{"compound": "CH3C(CH)NC(CH3)(O)O* fragmentation step giving CH3C(CH)N* + CH3C(O)O* on an Cu(111) slab", "method": "r2SCAN+rVV10//rev-vdW-DF2", "remark": "not checked against measurements", "reaction energy at infinite separation of the adsorbed species [eV]": -0.77}
{"compound": "the reaction TiBr4* + AlH3* → AlH3Br* + TiBr3* on Al-terminated γ-TiAl(110)", "method": "r2SCAN+rVV10//rev-vdW-DF2", "remark": "this method puts whole depositions too far uphill; a bond is so stretched that an adsorbate may be little more than its pieces; the energy of spin polarization is rev-vdW-DF2's; the slab's lower magnetic state isn't used", "reaction energy at infinite separation of the adsorbed species [eV]": -0.29}
{"compound": "hydroxylated rutile SnO2(110) at terminal and bridging OH coverages of 4.7 and 4.7 per nm²", "system": "reaction O-H* + HfCl4 → O-HfCl3* + HCl (first ligand exchange), 1.29 nm² surface cell", "method": "HSE06-D3(BJ)//r2SCAN+rVV10", "remark": "not checked against measurements; sensitive to the slab's thickness", "reaction energy with both reactants and products at infinite separation [eV]": -1.00, "reaction energy from separated reactants to adsorbed products, before desorption [eV]": -1.42, "desorption energy of the gaseous product [eV]": 0.41}
{"compound": "bare TiN(100) surface", "system": "reaction C2H3O2* + H2O → AcOH + OH* at a full inhibitor layer of acetic acid (bound by AcOH → C2H3O2* + ½ H2; 5.6 per nm²), 1.78 nm² supercell", "method": "rev-vdW-DF2//r2SCAN+rVV10", "remark": "r2SCAN+rVV10 missed its lab check on layers' densities and losses", "adsorbed-product state energy with respect to the isolated reactants [eV]": 0.58, "reaction energy to the fully separated products, referenced to the separated reactants [eV]": 1.41, "desorption energy of the gaseous by-product [eV]": 0.83}
{"compound": "clean C54-TiSi2(001) surface", "system": "reaction MoCp2H2 → MoH2(C5H5)* + C5H5* (MoCp2H2 = bis(cyclopentadienyl)dihydridomolybdenum), 1.57 nm² supercell", "method": "RPBE//r2SCAN+rVV10", "remark": "not checked against measurements; other bonds change too; the slab has a lower form", "adsorbed-product state energy with respect to the isolated reactants [eV]": -1.80}
{"compound": "Si27C18O45H54 supercell representing low-k OSG (SiCOH) with 2 terminal methyls per 3 Si", "system": "reaction Si-CH3 + HCl → Si-Cl + CH4 of one molecule with one Si-CH3 bond, one typical bond, r = 1.84 Å, θ(Si–C–X) = 111°/111°/111°, nearest neighbors of attacked Si: 3 O and 1 C, of leaving C: 3 H and 1 Si", "method": "rev-vdW-DF2 on r2SCAN+rVV10 geometries", "remark": "the same calculation in r2SCAN+rVV10 missed its lab check on reaction energies; the glass is a bond-switching model", "ΔE_r (free gas + empty glass → reacted glass + free gaseous byproduct, < 0 if favorable) [eV]": -1.00}
{"compound": "reaction Al(N(CH3)2)(iPr-amd)* → Al(iPr-amd)* + N(CH3)2* on Al-terminated θ-CuAl2(001)", "system": "iPr-amd: N,N'-diisopropylacetamidinate", "method": "RPBE//rev-vdW-DF2", "remark": "this method puts whole depositions too far uphill", "reaction energy at infinite separation of the adsorbed species [eV]": 1.04}
{"compound": "reaction Ni(CH3N(CH3)CH2C(CH3)O)(dmap)* → Ni(dmap)* + CH3N(CH3)CH2C(CH3)O* on Ni(111)", "system": "dmap: 1-dimethylamino-2-propoxide", "method": "optB88-vdW//rev-vdW-DF2", "remark": "this method puts whole depositions too far uphill", "reaction energy at infinite separation of the adsorbed species [eV]": -0.06}
{"compound": "H-terminated Ru(0001) with one H atom in every fcc hollow", "system": "reaction aniline → NHPh* + H* (by N-H scission), 1.01 nm² supercell", "method": "optB88-vdW//r2SCAN+rVV10", "remark": "not checked against measurements", "adsorbed-product state energy with respect to the isolated reactants [eV]": 1.05}
{"compound": "a-Al2O3 with an OH site density of 7.2 sites/nm²", "system": "reaction Hf(NO3)4 → Hf(NO3)3* + NO3*, 1.11 nm² supercell", "method": "rev-vdW-DF2//r2SCAN+rVV10", "remark": "not checked against measurements; one patch of a glass that a learned potential made; other bonds change too; the slab has a lower form", "ΔE_r for forming the adsorbed products from the non-interacting reactants, with the surface annealed [eV]": -1.34}
{"compound": "Al(CH3)ClF_ads → Al(CH3)F_ads + Cl_ads on aluminum-terminated Al3Ti(110)", "method": "RPBE//rev-vdW-DF2", "remark": "this method puts whole depositions too far uphill", "reaction energy at infinite separation of the adsorbed species [eV]": 0.18}
{"compound": "amorphous Si3N4 film surface with NH2 and NH site densities of 4.3 and 4.3 nm⁻², respectively", "system": "reaction Co(CO)3(NO) → Co(CO)2(NO)* + CO, 1.16 nm² supercell", "method": "rev-vdW-DF2//r2SCAN+rVV10", "remark": "not checked against measurements; its edge-sharing tetrahedra may be unusually reactive; one patch of a glass that a learned potential made; the slab has a lower form", "adsorbed-product state energy with respect to the isolated reactants [eV]": 0.14, "reaction energy to the fully separated products, referenced to the separated reactants [eV]": 0.33, "desorption energy of the gaseous by-product [eV]": 0.19}
{"compound": "SiBr3I_ads → SiBr3_ads + I_ads on silicon-terminated NbSi2(10-12)", "method": "RPBE//rev-vdW-DF2", "remark": "not checked against measurements", "reaction energy at infinite separation of the adsorbed species [eV]": -1.18}
{"compound": "the reaction tmeda* → CH3N(CH3)CH2CHN(CH3)CH3* + H* on Ni-terminated δ-Ni2Si(100) (axes b < a < c)", "system": "tmeda: tetramethylethylenediamine", "method": "RPBE//rev-vdW-DF2", "remark": "not checked against measurements", "reaction energy at infinite separation of the adsorbed species [eV]": 0.48}
{"compound": "cyclo[CH(SiH2)CHCHCHCH]* → cyclo[CH(SiH)CHCHCHCH]* + H* on the Sc/Si-terminated ScSi(010) surface (axes c < a < b)", "method": "r2SCAN+rVV10//rev-vdW-DF2", "remark": "not checked against measurements; the program warned about an electronic state", "reaction energy at infinite separation of the adsorbed species [eV]": 0.02}
{"compound": "reaction Ru(tmm)(CO)3* → Ru(CO)3* + tmm* on Ru/Si-terminated CsCl-type RuSi(110)", "system": "tmm: trimethylenemethane", "method": "RPBE//rev-vdW-DF2", "remark": "this method puts whole depositions too far uphill", "reaction energy at infinite separation of the adsorbed species [eV]": -1.00}
{"compound": "silanol-terminated SiO2(101) in the α-cristobalite structure, α_OH = 4.9 OH/nm² (single silanols only)", "system": "reaction O-H* + NiCp2 → O-Ni(C5H5)* + CpH (first ligand exchange), 1.63 nm² surface cell", "method": "RPBE//r2SCAN+rVV10", "remark": "not checked against measurements; its electronic state is in doubt", "reaction energy from separated reactants to adsorbed products, before desorption [eV]": 0.86, "desorption energy of the gaseous product [eV]": -0.17}
{"compound": "reaction SiH2OC(CH3)(CHC(CH3)(O))* → acac* + SiH2* on Ni/Si-terminated NiSi(010) (axes b < a < c)", "system": "acac: acetylacetonate", "method": "rev-vdW-DF2", "remark": "not checked against measurements", "reaction energy at infinite separation of the adsorbed species [eV]": -0.45}
{"compound": "bare Mo(110)", "system": "reaction WF6 → WF5* + F*, 1.12 nm² cell", "method": "RPBE//r2SCAN+rVV10", "remark": "not checked against measurements", "adsorbed-product state energy with respect to the isolated reactants [eV]": -0.98}
{"compound": "bare W(110)", "system": "reaction Mo(NMe2)4 → C8H23MoN4* + H* (by C-H scission; Mo(NMe2)4 = tetrakis(dimethylamido)molybdenum) at a full inhibitor layer of acetylacetone (enol) (bound by Hacac → C5H7O2* + ½ H2; 2.7 per nm²), 1.48 nm² cell", "method": "rev-vdW-DF2//r2SCAN+rVV10", "remark": "not checked against measurements; a product has no bond to the surface, and might desorb", "adsorbed-product state energy with respect to the isolated reactants [eV]": 0.01}
{"compound": "hydroxylated β-Ga2O3 substrate, (010) face, OH site density 5.8 nm^-2 (terminal) and 5.8 nm^-2 (bridging)", "system": "reaction O-H* + O-GaEt2* → (O)2GaEt* + C2H6 (later ligand exchange; following O-H* + GaEt3 → O-GaEt2* + C2H6; the grafted Ga is bonded to one O and one OH of the surface), 1.37 nm² surface cell", "method": "RPBE//r2SCAN+rVV10", "remark": "not checked against measurements", "ΔE_rxn (separated products) [eV]": -1.26, "reaction energy to separated products at the most favorable site found [eV]": -1.25, "reaction energy to the adsorbed products, before desorption [eV]": -1.01, "desorption energy of the gaseous product [eV]": -0.25}
{"compound": "bilayer-stepped 4H-SiC(0001), otherwise H-saturated", "system": "reaction BH3(g) → BH2* + H* (dissociative adsorption; BH2 goes to the C atom and H to the Si atom) at an atom of a step's edge and a top atom bonded to it (bare C and bare Si), 2.62 nm² surface cell", "method": "ωB97M-V//r2SCAN+rVV10", "remark": "not checked against measurements", "reaction energy relative to the separated reactants [eV]": -3.28}
{"compound": "the reaction AlH3Cl* → AlH3* + Cl* on Al/Sc-terminated Al3Sc(111)", "method": "rev-vdW-DF2", "remark": "this method puts whole depositions too far uphill", "reaction energy at infinite separation of the adsorbed species [eV]": -0.41}
{"compound": "surface reaction NH3_ads → NH2_ads + H_ads on single-crystal Pt(111)", "method": "r2SCAN+rVV10//rev-vdW-DF2", "remark": "not checked against measurements", "reaction energy at infinite separation of the adsorbed species [eV]": 0.44}